Task: estimate the PET-MAD-S 1.6 (machine-learned potential) result for MoRu3 [P6_3/mmc].
Answer: formation enthalpy -0.08 eV per atom

Task: estimate the DFT-PBE result for the (11-20) surface of ordered Sc0.5Al0.5N [P3m1] (6.7 Å film).
Answer: E_vac − E_CBM 1.76 eV

Task: estimate the DFT (LDA) result for MgAg2 [Immm].
Answer: formation enthalpy -0.20 eV per atom

Q: What does vdW-DF-cx give for a (0001)-oriented film of Ti (about 12 Å thick, with Ta for the outermost Ti)?
A: The density of states within about 0.2 eV of the Fermi energy is 1.635 states/eV per atom.